DFT results

* rutile SnO2, Os incorporated on the Sn sublattice (OsSn), overall spin moment 0 μB when the defect charge is +2, 1 μB when it is +1, metastable arrangement when it is +1: r²SCAN + one-dimensional multiphonon theory with HSE06 coupling (remark: other routes probably dominate; depends on where the coupling is taken; such values missed their lab check badly, and real capture can be far faster) direct multiphonon capture cross-section at 300 K (electron capture at charge +2) 5.5e-19 cm²
* gas-phase abstraction W((CH3)3CN)2(N(CH3)2)2 + H → W(CH3C(CH2)(CH3)N)((CH3)3CN)(N(CH3)2)2 + H2: ωB97M-V//ωB97X-D3(BJ) (remark: this method missed its lab check on transition metals' reaction enthalpies) reaction enthalpy at 298 K -0.7 kJ/mol, Gibbs energy of reaction at 100 °C and 1 bar -13.1 kJ/mol, Gibbs energy of reaction at 200 °C and 1 bar -16.8 kJ/mol, Gibbs energy of reaction at 300 °C and 1 bar -20.6 kJ/mol, Gibbs energy of reaction at 400 °C and 1 bar -24.5 kJ/mol
* cleavage of hydrogen from surface-bound CH3CH2CH2, with CH3CH2CH and H both staying adsorbed, on Mo5Si3(110) terminated by silicon: harmonic transition-state theory on RPBE//rev-vdW-DF2 (remark: the barrier may be too low, as DFT didn't follow the whole path) log10 of the forward rate constant in s⁻¹ (200 °C) 5.4, log10 of the forward rate constant in s⁻¹ (300 °C) 6.7, log10 of the forward rate constant in s⁻¹ (400 °C) 7.7, log10 of the backward rate constant in s⁻¹ (300 °C, per site at unit coverages) 4.4
* zinc-blende InP (F-43m), O on P's site next to O on P's site, charge 0, C2v symmetry, local vibrational mode: the 3rd highest of 5, shared by the defect's O and O: r2SCAN (remark: less sure, as it changed much with one k-point) harmonic wavenumber 368 cm-1, harmonic wavenumber (¹⁸O in place of ¹⁶O at both of the defect's O) 351 cm-1
* bare Ir(111) surface, O atom (in C10H9Co2O4; bonded to C; O-C 1.14 Å; one of 2 alike) of reacted dicobalt hexacarbonyl tert-butylacetylene (split into C10H9Co2O4 (on Ir), 2 × CO (on Ir) and H (on Ir)), surface coverage 0.63 nm⁻²: r²SCAN on r²SCAN+rVV10 geometries (remark: other products may be lower; a charge-transfer final state, so the main line may lie higher) Bader charge of O (with the core hole, counting its charge) -0.70 e, adsorbate's gain of Bader electrons with the core hole (which overstates the charge transfer) 0.91
* near-interface Ge dangling bond (Ge_3 back-bonds) with added SH, HfO2 on Ge(001), 0.6 Å inside the Ge from interface 2, where its bottom (001) surface meets HfO2: HSE06 (remark: one site in one model; the site was built around H, so may be tight; a lower structure may be missing; the passivant also bonds to other atoms; includes a wider rearrangement of the stack; a nearby site is lower; a lower state of another sort isn't counted; its depth differs with its charge; not checked against measurements) passivation reaction energy (negative if exothermic) exchanging atoms with orthorhombic S8 and H2 molecules (Fermi level at mid-gap of Ge) -1.37 eV, passivation reaction energy (negative if exothermic) from H2S, releasing 1/2 H2 (Fermi level at mid-gap of Ge) -0.95 eV
* parallel-plate capacitor of wurtzite-type Zn0.67Mg0.33O(0001) with both Ta(110) plates grounded, 8 cation planes thick, ordered alloy with zigzag chains of the rarer cation, bcc Ta strained to fit the film, single domain, planes counted from the interface that the polarization points away from: r²SCAN+rVV10 (remark: not checked against measurements; an interface reacted) density of states at the Fermi level in cation plane 7 0.020 per eV per cation, density of states at the Fermi level in cation plane 8 0.059 per eV per cation
* hydroxylated monoclinic-phase HfO2 (-111), OH site density 2.3 per nm² terminal plus 2.3 per nm² bridging, reaction O-H* + Fe(iPr-amd)2 → O-Fe(iPr-amd)* + HiPr-amd (first ligand exchange; iPr-amd = N,N'-diisopropylacetamidinato), 1.31 nm² simulation cell: HSE06-D3(BJ)//r²SCAN+rVV10 (remark: r2SCAN+rVV10 missed its lab check on barriers; crowded by its periodic images) activation barrier (from the adsorbed state) 0.53 eV, transition-state energy (relative to the separated reactants) -1.68 eV, reverse barrier (from the adsorbed products) 0.89 eV
* aqueous [Hg(C3H2O4)(OH)(H2O)2]⁻, seesaw, singlet, ligand bound by 1 carboxyl O; ligand, in any protonation state: malonate: ωB97M-V/SMD//B3LYP-D4 with 12 explicit outer waters (remark: a structure keeps a stray imaginary mode) total intrinsic atomic orbital charge on the outer waters -0.31 e
* GaP, Si incorporated on the Ga sublattice neighboring Zn incorporated on the Ga sublattice (SiGa–ZnGa), charge 0, Cs symmetry, local vibrational mode: the 3rd highest of 3: r2SCAN share of the mode's kinetic energy (on the defect's Si) 0.54, share of the mode's kinetic energy (on a P 2.29 Å from the defect's Si, the higher in share of 2 such) 0.19, share of the mode's kinetic energy (on a P 2.29 Å from the defect's Si, the lower in share of 2 such) 0.19, angle of the motion from a ⟨110⟩ direction (for the defect's Si) 1 degrees
* S-covered ZrN(100) at a coverage of 19.1 S atoms/nm², starting from the clean surface, in-plane supercell area: 0.84 nm2: r²SCAN+rVV10 (remark: a rebuilt layer, which a real surface needn't reach; the slab may be too thin) mean Bader charge before the modification (surface N bonded to 1 S of the added atoms) -1.94 e, mean Bader charge after the modification (surface N bonded to 1 S of the added atoms) -1.61 e, mean length of the intact back bonds to Zr before the modification (surface N bonded to 1 S of the added atoms) 2.310 Å, mean length of the intact back bonds to Zr after the modification (surface N bonded to 1 S of the added atoms) 2.247 Å
* Si vacancy near the interface of a pseudomorphically strained Si layer on Si0.75Ge0.25(001), 7.6 Å from interface 1 on the Si0.75Ge0.25 side, at a site with 1 Ge and 3 Si nearest neighbours: HSE06 (remark: one site in one model; this method missed its lab check) isotropic Si-29 hyperfine coupling of the atom with the most spin (charge state +1) -270.9 MHz
* amorphous indium zinc oxide with an atomic In:Zn ratio of 5:1, O atom (neighbours In at 2.02 Å (which has 5 O), In at 2.09 Å (5 O), In at 2.10 Å (3 O); 2.88 Å from the defect) at an O vacancy (charge 0; the missing O was bonded to 1 In and 2 Zn; nearest metals In at 1.7 Å, Zn at 1.7 Å, Zn at 2.6 Å, In at 3.5 Å and In at 3.6 Å): LAK with a full core hole on r²SCAN geometries (remark: such values missed their lab check; a learned potential made the glass) shift of the onset of the O K-edge absorption (relative to the same atom without the defect) -0.12 eV, shift of the centroid of the O K-edge absorption (relative to the same atom without the defect) -0.15 eV
* a Ge dangling bond (backed by three O) with added H near the interface of GeO2 on Ge(110), 2.0 Å into the amorphous GeO2 from interface 2: r2SCAN (remark: one site in one model; a lower structure may be missing; not checked against measurements) passivation reaction energy (negative if exothermic) exchanging atoms with H2 molecules (Fermi level at mid-gap of Ge) -1.07 eV
* B_ad on the (110) face of Nb, most favorable site, 1.6 B atoms nm⁻²: r²SCAN+rVV10 on rescaled rev-vdW-DF2 geometries (remark: the same calculation in rev-vdW-DF2 missed its lab check on pure metals) adsorption energy (B taken from gaseous BH3 minus 3/2 H2, negative if exothermic) -0.94 eV
* O-site F in amorphous Ga-Zn mixed oxide ([Ga]:[Zn] = 5:1), charge state +1, F⁻ ion bound to one Ga at 1.97 Å and one Zn at 2.11 Å: r2SCAN (remark: a learned potential made the glass) highest harmonic wavenumber of the defect's atoms, with the host held 416 cm-1, Bader charge of that F -0.81 e
* RuO2 (P42/mnm), cleavage along the (110) plane, rutile phase, oxygen termination on both faces, cut through a 0.70 Å interlayer gap: r2SCAN (remark: alternating moments, which are left out, would lower it) traction (at a rigid opening of 1.05 Å) 14.6 GPa, traction (at a rigid opening of 1.4 Å) 8.20 GPa, traction (at a rigid opening of 1.9 Å) 3.57 GPa, traction (at a rigid opening of 2.6 Å) 1.20 GPa, traction (at a rigid opening of 3.6 Å) 0.34 GPa
* fifth transition state in the aqueous cleavage of the Si-N bond of Si(NH2)F2-NHSiH3 (a cluster model of silicon nitride) by F⁻ with NH4⁺, 3 further explicit waters, etchant at 1 mol/L, its parts already together, associative path; at this point: Si-N breaks: B3LYP-D4/C-PCM Si-N distance (bond to the leaving group) 2.972 Å, magnitude of the imaginary frequency 74 cm-1
* BN (F-43m), S migration by the interstitial mechanism, path: the lowest for long-range travel, charge +2: PBEsol (remark: a change of spin could lower the barrier; a rival form or path lies close; not checked against measurements) lowest principal value of the saddle's elastic dipole less the ground state's orientation average (positive if it expands the crystal) -15.7 eV, middle principal value of the saddle's elastic dipole less the ground state's orientation average (positive if it expands the crystal) 4.9 eV, highest principal value of the saddle's elastic dipole less the ground state's orientation average (positive if it expands the crystal) 6.0 eV
* rocksalt-structured ZnO with 25% of its cation sites taken by Na and 25% by Al, zero external stress, random alloy modelled by one Zn24Na12Al12O48 SQS: HSE06 on r²SCAN+rVV10 geometries (remark: this method missed its lab check) theoretical band gap (counting any defect levels) 3.8 eV
* amorphous phase of In-Ga-Zn-O with 1:1:2 cation stoichiometry, In atom (with a share of the trapped electrons; neighbours O at 2.14, 2.20, 2.31 and 2.34 Å; nearest metal Zn at 2.75 Å; 1.69 Å from the defect) at an O vacancy with one H 4.3 Å away (charge -1; as H on metal; the missing O was bonded to 2 In and 2 Zn; the metals nearest to the vacant site are In at 1.7 Å, Zn at 1.9 Å, Zn at 2.0 Å, Zn at 2.6 Å and Zn at 3.3 Å): r2SCAN (remark: a learned potential made the glass; it may ionize in a larger cell; metals trap two of the electrons, and in HSE06 such forms are almost never as stable as charge +1; includes a lasting rearrangement of the glass) gain of s electrons in the atom's sphere (relative to the same atom without the defect) 0.14
* the gas-phase oxidative addition RuCl2(CO)2 + SiH2Cl2 → Ru(SiH2Cl)Cl3(CO)2: transition-state theory with Eckart tunneling on ωB97M-V//ωB97X-D3(BJ) (ωB97X-V for some structures) (remark: this method missed its lab check on rates; a lower saddle may exist; needs a change of spin, so may be far slower; may be far slower at low pressure; a path in another spin may be far faster) log10 of the rate constant in cm³ molecule⁻¹ s⁻¹ (100 °C, triplet path, high-pressure limit) -34.5, log10 of the rate constant in cm³ molecule⁻¹ s⁻¹ (200 °C, triplet path, high-pressure limit) -30.2, log10 of the rate constant in cm³ molecule⁻¹ s⁻¹ (300 °C, triplet path, high-pressure limit) -27.4, log10 of the rate constant in cm³ molecule⁻¹ s⁻¹ (400 °C, triplet path, high-pressure limit) -25.4
* aqueous oxidation of the Ge-Si bond of Ge(OH)2-Si on an edge of a ten-atom cage cut from silicon and capped with H, as on a (100) face, with Si elsewhere (a cluster model of SiGe) by HO2⁻, 3 additional explicit water molecules, 1 M etchant, stepwise oxidation: r²SCAN-D4/SMD//B3LYP-D4 (remark: this method missed its lab check; the change with temperature is unreliable; ωB97M-V's barriers for Ge and SiGe are far above those from measured etch rates) log10 of the Eyring rate per bond in s⁻¹ (80 °C, 1 mol/L of etchant) 8.2
* TaSi2 (P6222), Pd diffusing by the vacancy mechanism, substituting for Si, as a complex with a vacant Si site: PBEsol on r²SCAN geometries (remark: not checked against measurements) solute-vacancy binding energy (positive if they attract) -0.08 eV
* N* on chd-precovered Ru(0001) (1.9 chd nm⁻²), 1.59 nm² cell, chd: 1,3-cyclohexadiene: rev-vdW-DF2 (remark: this method missed its lab check on clean surfaces) formation energy (against NH3(g) and H2(g)) -0.29 eV
* rock salt GaN with Ca on 25% of the cation sites and Sn on 25% of the cation sites, stress-free, one quasi-random Ga24Ca12Sn12N48 cell: LDA (remark: not checked against measurements) lattice constant a 4.491 Å
* 4H-SiC (P63mc), B on C's site next to a vacancy of C, on the quasi-cubic site of C and the quasi-cubic site of C, net spin 0 μB at charge +1 and 1 μB at charge 0: r2SCAN (remark: such values missed their lab check) emission width at 0 K (electron capture at charge +1) 0.36 eV, emission width at 0 K (hole capture at charge 0) 0.40 eV
* elementary step SiHCl3* → SiHCl2* + Cl* on RuSi(110) (CsCl structure, Ru/Si termination) precovered with 7.2 Cl nm⁻², periodic surface cell of 0.97 square nanometres: harmonic transition-state theory on rev-vdW-DF2 (remark: this method missed its lab check on clean surfaces' barriers; the layer rearranges into a higher form than its reference, and a lower one may exist; an adsorbed state may be short-lived; the surface itself rearranges; DFT didn't follow the whole path) log10 of the backward rate constant in s⁻¹ (300 °C, per site at unit coverages) 1.5
* InGaZnO4 with an amorphous structure, Zn atom (bonded to 4 O; 3.87 Å from the defect) at an O vacancy holding two H (charge 0; as one H on metal and a hydroxyl; the missing O was bonded to 3 In; nearest metals In at 2.0 Å, In at 2.2 Å, In at 2.3 Å, Zn at 3.0 Å and In at 3.2 Å): HSE06 on r²SCAN geometries (remark: such values missed their lab check; a learned potential made the glass; includes a lasting rearrangement of the glass) quadrupole coupling C_Q of ⁶⁷Zn 30.9 MHz
* amorphous indium gallium oxide with an atomic In:Ga ratio of 1:1, O atom (bonded to 2 In and 1 Ga; 2.37 Å from the defect) at an O vacancy holding one H (charge -1; as H on metal; the missing O was bonded to 3 In and 1 Ga; nearest metals Ga at 1.7 Å, In at 2.0 Å, In at 2.4 Å, In at 2.7 Å and In at 2.9 Å): HSE06 on r²SCAN geometries (remark: such values missed their lab check; a learned potential made the glass; the structure isn't a minimum in HSE06; it may ionize in a larger cell; metals trap two of the electrons, and in HSE06 such forms are almost never as stable as charge +1) quadrupole coupling C_Q of ¹⁷O 5.42 MHz
* SiO2 α-cristobalite (101) with 4.9 Q3 silanols per nm², subsequently modified by adding 2.5 HCl per nm², recoil ejection of H3O from the surface, kick along the outward normal to the group H3O as a whole, which has no covalent bonds to the surface and whose O lies 0.99 Å below the highest atom, 1.63 nm² cell at 0 K, one trajectory after a recoil of 1.678 eV, the departing fragment being the kicked atoms with any ligands that hung on them, less any that have broken away: r²SCAN molecular dynamics (remark: may be off, as the trajectory didn't conserve energy well) greatest force pulling the departing fragment back 2.25 eV/Å, rise of the departing fragment at the greatest force 5.01 Å
* reaction 1/2 [CoCl2]2(g) + 2 SiH(CH3)3(g) → Co(s) + 2 SiCl(CH3)3(g) + H2(g): ωB97M-V with measured sublimation enthalpies (remark: this method missed its lab check) reaction enthalpy at 298 K -2.39 eV